Crystal; Space group; Theory; Calculated band gap [eV]
Au1 La1 Sn1; #194; DFT-HSE06; 0.00
RbU3O9; Cmmm; DFT-HSE06; 2.81
Br1 F3 Fr1 Sb1; #2; DFT-HSE06; 4.86
Hf11 Ni4 Zn9; #65; DFT-r2SCAN; 0.00
CsHgAsO4; P21/m; DFT-HSE06; 3.25
ScTi2S4; C2/m; DFT-HSE06; 0.43
Cs2 F7 Li2 Sr1; #12; DFT-r2SCAN; 0.00
Tl5BrCl4; R-3m; r2SCAN+rVV10; 2.43
CaBi2O(PO4)2; Pnma; DFT-r2SCAN; 3.07
Br2 Cl1 Rb1 Sn1; #140; DFT-HSE06; 1.43
Be2 Ge1 P4 Si1; #82; GW (G₀W₀@r2SCAN); 1.80
Cs2 K1 Sb2; #15; DFT-HSE06; 0.31